| compound | space group | functional | theoretical band gap [eV] |
|---|---|---|---|
| Y2ZrP3 | I4/mmm, #139 | HSE06 | 0.00 |